{"compound": "ordered Mg0.5Zn0.5Te", "space_group": "P6_3mc", "method": "LDA+U", "electron effective mass m* [m0]": 0.11}
{"compound": "Al2RuNi", "space_group": "P4/mmm", "method": "r2SCAN", "electron-phonon resistivity at 300 K [μΩ cm]": 8.7}